PtTiS₄ (C2/m, no. 12) / r2SCAN+rVV10 / average nearest-neighbor distance at the 6-coordinate Ti site 2.433 angstrom
ordered Hf₀.₅Ti₀.₅SeTe (P2/m, no. 10) / r2SCAN / average nearest-neighbor distance at the 6-coordinate Ti site 2.663 angstrom
TiSi₃O₈ (P2/m, no. 10) / PBE / average nearest-neighbor distance at the 6-coordinate Ti site 1.945 angstrom